Computed values

Na5LiO6 (R32); DFT (PBEsol) (remark: doubtful: the cell and its end members may not have kept one structure); mixing energy relative to LiO and NaO in the P-6m2 structure: 67.19 meV/atom